{"formula": "Ir(100): cyclo[CCHCHCHCH]* → cyclo[CCCHCHCH]* + H*", "xc": "RPBE//rev-vdW-DF2", "activation barrier from the adsorbed reactant [eV]": 0.54}
{"formula": "surface reaction RhF₆_ads → RhF₅_ads + F_ads on Rh(111) with 11.9 × 10¹⁴ cm⁻² of preadsorbed Al", "case": "supercell area of 1.01 nm²", "xc": "optB88-vdW//rev-vdW-DF2", "remark": "the same calculation in rev-vdW-DF2 missed its lab check on clean surfaces' barriers; it may split as it lands; the search may have missed a lower arrangement of the layer; further bonds break past the saddle", "activation barrier from the adsorbed reactant [eV]": 0.04}
{"formula": "HCOOH(ads) → HCO(ads) + OH(ads) on I-covered Mo(321), initial I coverage 5.4 atoms nm⁻²", "case": "supercell area of 1.11 nm²", "xc": "RPBE//rev-vdW-DF2", "remark": "the layer rearranges into a higher form than its reference, and a lower one may exist; the reactant is unbound in this method, so this means little", "activation barrier from the adsorbed reactant [eV]": 0.49}